Calculated properties

When orthorhombic Rb2MgIBr3 [Immm] (at 1.5 gigapascals) is calculated with r²SCAN, the average volume per atom is 35.0 Å³/atom. When tetragonal LuFeNO [P4/mmm] (all spins aligned parallel) is calculated with rev-vdW-DF2, the magnetic moment is 0.95 μB per atom. When orthorhombic Fe3CoNi8 [Cmmm] (+1.5% equibiaxial strain in (001), other strain components zero) is calculated with r²SCAN+rVV10, the computed bandgap is 0.00 eV. When cubic Ga6In2N [Fm-3m] is calculated with PBEsol (remark: doubtful), the DOS within ~0.2 eV of EF is 0.361 states/eV per atom. We ran PBEsol on WC-type niobium nitride and found that its DOS within ~0.2 eV of EF is 0.125 states/eV per atom. When hexagonal CaNiO3 [P6_3mc] is calculated with r²SCAN (remark: doubtful), the hole effective mass mh* harmonically averaged over directions is 1.610 mₑ. We ran TPSS on monoclinic BaSbAs [P2_1/m] and found that its computed bandgap is 0.00 eV. When tetragonal Ta2Mo5 [I4/mmm] is calculated with LDA, the DOS within ~0.2 eV of EF is 0.509 states/eV per atom. We ran EAM (force field) on PtAg3Cu4 [Pmm2] (+1.5% biaxial strain in the (100) plane) and found that its average volume per atom is 14.4 Å³/atom. We ran PBEsol on tetragonal CuAgAs2N4 [I-4] and found that its computed bandgap is 0.00 eV. When cubic Ti6AgAu [Pm-3] is calculated with MS2 (remark: doubtful: it includes the strain energy of another functional's geometry), the formation energy is -0.20 eV per atom. When B4N3Sb [Amm2] is calculated with WC (remark: doubtful: it includes the strain energy of another functional's geometry), the formation energy is -0.30 eV per atom. We ran MACE-MPA-0 (machine-learned potential) on NdMgPO [R-3m] and found that its incompressibility is 89 GPa. When orthorhombic RuIrNi2Al4 [Pmm2] ((001)-plane biaxial strain: +2.25%) is calculated with PBEsol, the computed bandgap is 0.00 eV. We ran rev-vdW-DF2 on trigonal HfNbPtS6 [P3m1] ((0001)-plane biaxial strain: -1.5%) and found that its average volume per atom is 19.6 Å³/atom. When monoclinic Pd4AuIn [C2/m] is calculated with r²SCAN, the average volume per atom is 16.1 Å³/atom. When Zn8SeTe7 [Pmm2] (+2.4% shear strain between [100] and [001]) is calculated with TPSSh, the computed bandgap is 1.73 eV. When trigonal InTe2 [P-3m1] ((10-10)-plane biaxial strain: -1%) is calculated with HSE06, the DOS within ~0.2 eV of EF is 0.481 states/eV per atom and the avg. Fermi velocity vF is 8.495 10⁵ m/s. When Ti4NiAg [P4/mmm] (+1% biaxial strain in the (110) plane) is calculated with r²SCAN+rVV10, the DOS within ~0.2 eV of EF is 0.674 states/eV per atom, the energy relative to the unstrained structure is 1.560 meV atom⁻¹ and the average in-plane stress (tensile positive) is 1.529 GPa. We ran r²SCAN on orthorhombic ScAl2GaN4 [Cmmm] and found that its formation energy is -1.25 eV per atom. When SnGe5C2 [Pmm2] is calculated with vdW-DF3-opt2, the DOS within ~0.2 eV of EF is 0.047 states/eV per atom. We ran PBEsol on hexagonal ScV2B6 [P6/mmm] and found that its DOS within ~0.4 eV of EF is 0.296 states/eV per atom, its Voigt–Reuss–Hill shear modulus is 250.9 GPa, its E_VRH is 570.0 GPa, its elastic stiffness constant C11 is 651.8 GPa, its elastic stiffness constant C12 is 85.95 GPa and its elastic stiffness constant C13 is 112.5 GPa. When orthorhombic LiZn2ScO4 [Ama2] is calculated with rigid-ion Morse (force field) (remark: doubtful: it relaxed to a cell whose proportions differ from the given one's by over 8%), the Voigt–Reuss–Hill shear modulus is 27.01 GPa, the E_VRH is 74.88 GPa, the maximum phonon frequency at Γ (simulation cell) is 743.5 cm-1, the E − E(I-42m ordering) is 16.98 meV atom⁻¹, the isotropic Poisson ratio (VRH) is 0.386 and the polycrystalline longitudinal sound velocity is 5.881 km s⁻¹. We ran LDA on triclinic C8H16N2O8S2 [P-1] (at 6 gigapascals) and found that its computed minimum direct band gap is 2.643 eV. When monoclinic silver tetrachloroaurate (AgAuCl4) [C2/m] (with the lattice vectors of AgAuBr4) is calculated with rev-vdW-DF2 (remark: doubtful), the hole effective mass mh* harmonically averaged over directions is 1.632 mₑ. We ran r²SCAN on orthorhombic Fe4Co2PtNi3 [Amm2] and found that its DOS within ~0.2 eV of EF is 0.663 states/eV per atom, its spin polarization near EF is -60.75 % and its largest on-site spin moment is 3.068 Bohr magnetons. When cubic Cd4Ga6O12S [I-43m] is calculated with PBEsol, the conduction-band effective mass is 0.24 mₑ. We ran MS-PBEl on L10 PtMn and found that its magnetic moment is 0.00 μB per atom. We ran SevenNet-0 (machine-learned potential) on tetragonal K2MnFCl4 [P4/mmm] (remark: without LO-TO splitting) and found that its highest phonon wavenumber at q = 0 (without LO–TO splitting) is 367 cm-1. We ran revTPSS on MgHg3S4 [R3m] (remark: doubtful: it includes the strain energy of another functional's geometry) and found that its formation energy is -0.42 eV per atom. We ran MS2 on tetragonal AuAlGeSe4 [I-4] (with the lattice vectors of AuAlSiSe4) and found that its conduction-band effective mass is 0.16 mₑ. We ran LDA on orthorhombic HfSnMgN [Cmcm] (remark: doubtful: it includes the strain energy of another functional's geometry) and found that its formation energy is -0.26 eV per atom.